{"formula": "Si(100)-(2×1) slab fully Cl-capped at the dimers, one Cl per dimer atom", "case": "etch step (*Si)2(*SiCl)GeCl + Cl(g) → Ge-Cl-Si, with the radical bridging the two atoms whose bond has parted (Cl• breaking the Ge-Si dimer bond, from the Ge side; Ge in place of the reacting Si atom), 1.18 nm² cell", "xc": "r2SCAN+rVV10", "remark": "not checked against measurements; without the halogen atom's spin-orbit coupling", "ΔE_ads before reaction (negative if bound) [eV]": -0.36}